We ran detailed balance with unit sticking on r2SCAN+rVV10//rev-vdW-DF2 on AlHI2 adsorbed on Cu(111) (remark: the same calculation in rev-vdW-DF2 missed its lab check on binding energies) and found that its base-10 logarithm of the desorption rate constant in s⁻¹ at 200 °C is -11.8, its base-10 logarithm of the desorption rate constant in s⁻¹ at 300 °C is -6.9 and its base-10 logarithm of the desorption rate constant in s⁻¹ at 400 °C is -3.5. We ran transition-state theory on RPBE//r2SCAN+rVV10 on the etch step (*O)3SiF + HBr(g) → (*O)2SiBrF + *OH (HBr breaking the Si-O back bond) on a-SiO$_2$ surface with OH coverage of 4.1 nm⁻² (Si site, starting coordination 1 F (1.56 Å) + 3 O (1.61, 1.62, 1.63 Å), rupture of the 1.63 Å bond, lateral cell area 1.45 nm²) (remark: r2SCAN+rVV10 missed its lab check on barriers; one patch of a glass that a learned potential made; one site of one small amorphous model; the surface is metastable, as it has a lower form) and found that its log base 10 of the number of barrier crossings per second per open site from the gas at 25 °C and 1 Torr is -18.9, its log base 10 of the number of barrier crossings per second per open site from the gas at 250 °C and 1 Torr is -9.8 and its log base 10 of the number of barrier crossings per second per open site from the gas at 600 °C and 1 Torr is -4.8. We ran r²SCAN on tetragonal (P42/nmc) HfO2 with La on 12.5% of the cation sites and compensating vacancies on 3.12% of the O sites (clamped to the polar phase's (111) plane at 0% biaxial strain, in its own lowest orientation, one quasi-random Hf28La4O62 cell) (remark: the same calculation in r2SCAN+rVV10 missed its lab check; the tetragonal cell is distorted, and is tetragonal only on average; nearer to cubic than to tetragonal) and found that its ⟨ε^S⟩, static relative permittivity is 32.6, its static permittivity normal to the film at fixed strain, with its fourfold axis at about 55° to the film's normal is 28.2, its smallest principal component of the clamped static dielectric tensor is 24.6, its intermediate principal static κ at fixed strain is 26.3 and its largest principal static dielectric constant at fixed strain is 47.0. We ran rev-vdW-DF2//r2SCAN+rVV10 on HfI4 adsorbed on a full inhibitor layer of butanal (bound by butanal → C4H8O*; 0.9 per nm²) on amorphous Si$_3$N$_4$, surface groups: 4.3 NH$_2$/nm² + 4.3 NH/nm² (surface cell area 1.16 nm²) (remark: not checked against measurements; one patch of a glass that a learned potential made; the slab has a lower form) and found that its adsorption energy of the intact molecule, negative when bound is -1.49 eV. We ran B2GP-PLYP-D3(BJ)//ωB97X-D3(BJ) on dissociative electron ionisation of an isolated InH$_2$(OH$_2$) molecule into InH(OH$_2$)⁺, atomic hydrogen and 2 outgoing electrons (remark: not checked against measurements) and found that its 0 K thermochemical threshold energy is 8.56 eV. When a Ga atom (bonded to 4 O; 2.31 Å from the defect) at interstitial H (charge +1; as a hydroxyl; nearest metals Ga at 2.3 Å, Ga at 2.6 Å, In at 2.8 Å, In at 3.1 Å and In at 3.1 Å) in a-InGaZnO$_4$ cooled at a rate of 3 × 10¹² K/s is calculated with r²SCAN (remark: not checked against measurements; a learned potential made the glass; without the cell's charged background, about 0.2 eV higher per unit of positive charge; with the core hole its sign may differ), the Ga 1s binding energy shift in the initial-state approximation, relative to the Ga mean in the pristine film is 0.51 eV and the Ga 1s binding energy shift in the initial-state approximation, relative to the same atom without the defect is 0.28 eV. We ran r2SCAN+rVV10 on the removal of one surface atom as RuF5(g) on F/Ru(0001) with 15.9 F atoms nm⁻² adsorbed on the originally clean surface (0.76 nm² supercell) (remark: not checked against measurements; an upper bound) and found that its E$_{removal}$ (easiest site found, any ligands from the surface) is 4.14 eV. We ran scalar-relativistic r2SCAN on the isolated neutral Ga–Se diatomic system (unrestricted formalism, lowest electronic state obtained) and found that its 2M_S at R = 2 Å is 1. When the reaction TaCl4* → TaCl3* + Cl* on Al-terminated Al3Ta(110) is calculated with harmonic transition-state theory on optB88-vdW//rev-vdW-DF2 (remark: the same calculation in rev-vdW-DF2 missed its lab check on barriers), the lg(k$_{rev}$/s⁻¹) at 300 °C, site-normalised, unit coverages is 8.4. We ran DD-PBE0 on HSE06 geometries on an oxygen–titanium divacancy in anatase TiO$_2$ (charge -1, spin 1/2, about Cs symmetry, nucleus: O with 2 Ti at 1.98 Å, with the most spin) (remark: this charge is never the stable one) and found that its isotropic ¹⁷O hyperfine constant A$_{iso}$ is -39.1 MHz, its A$_{dip}$(¹⁷O) (A∥ = A$_{iso}$ + 2A_dip) is -125 MHz, its oxygen-17 quadrupole coupling constant (QCC) is -14.5 MHz and its local spin population from Voronoi analysis is 0.861 electrons. We ran rev-vdW-DF2 on r2SCAN+rVV10 geometries on one N2 molecule in amorphous SiOCN with 11 at.% H (Si$_{40}$O$_{40}$N$_{18}$C$_{10}$H$_{14}$ model) (at one cell's bottleneck, in a ring of 11 Si, 2 C, 2 N and 7 O atoms, centred 2.24 Å from the nearest atom of the undisturbed glass, closest contact N to H 2.41 Å) (remark: not checked against measurements; the glass is a bond-switching model; for the intact gas, which may also react with the glass) and found that its permeation barrier (highest point on the lowest-barrier path through the glass, relative to the free gas) is 0.31 eV and its percolation barrier for diffusion through the glass, measured from the deepest site is 0.59 eV. We ran PBEsol on HSE06 geometries on a vacancy of O next to a vacancy of O in hexagonal La2O3 [P-3m1] (charge -3, spin 3/2, on the O site with 4 La at a mean 2.39 Å and the O site with 4 La at a mean 2.39 Å, about C2h symmetry, nucleus: O with 4 La at 2.31 to 2.42 Å, 2.4 Å from the atom with the most spin, mean of 4 alike) (remark: the ground state is unsure) and found that its isotropic ¹⁷O hyperfine constant A$_{iso}$ is -0.24 MHz, its A$_{dip}$(¹⁷O) (A∥ = A$_{iso}$ + 2A_dip) is 0.81 MHz, its oxygen-17 quadrupole coupling constant (QCC) is 1.04 MHz and its local spin population from Voronoi analysis is 0.116 electrons. When the process e⁻ + RhH(CO)$_4$ → RhH(CO)$_3$⁻ + CO (DEA, gas phase) is calculated with PBE0-D3(BJ)//ωB97X-D3(BJ) (remark: not checked against measurements), the 0 K thermochemical threshold energy is -0.39 eV. We ran r²SCAN on Pt_Si at a 60-degree perfect dislocation in Si [Fd$\bar{3}$m] (Burgers vector 1/2⟨110⟩, line along ⟨110⟩, glide plane (111), core structure: glide set, with a 5/7 ring and its core atoms paired along the line, one defect per 15.4 Å of line) (remark: not checked against measurements) and found that its ε(+1/0) − E$_{VBM}$ in the bulk is 0.25 eV and its ε(0/-1) − E$_{VBM}$ in the bulk is 0.66 eV. When β′-MgAg (single-crystalline, specularity parameter p = 0, average over crystal orientations) is calculated with PBEsol + a Boltzmann size-effect model (remark: not checked against measurements; its bulk resistivity comes from a calculation that missed its lab check), the thin-film resistivity at 295 K and 5 nm thickness is 11.8 μΩ-cm, the thin-film resistivity at 295 K and 10 nm thickness is 8.00 μΩ-cm, the thin-film resistivity at 295 K and 20 nm thickness is 5.90 μΩ-cm and the thin-film resistivity at 295 K and 50 nm thickness is 4.53 μΩ-cm. We ran PBEsol on wurtzite AlN with In on 33.3% of the cation sites ((0001) film at -3% biaxial strain, one quasi-random Al32In16N48 cell, single domain) (remark: not checked against measurements) and found that its elastic constant C$_{11}$ is 345 GPa, its elastic constant C$_{12}$ is 159 GPa, its elastic constant C$_{13}$ is 110 GPa, its elastic constant C$_{33}$ is 381 GPa and its elastic constant C$_{44}$ is 72 GPa.